Computed values

formula & space group & case & theory & calculated band gap [eV] \\
\hline
SnScAlO$_{4}$ & R3m & P = 4 GPa & DFT-r2SCAN & 0.00 \\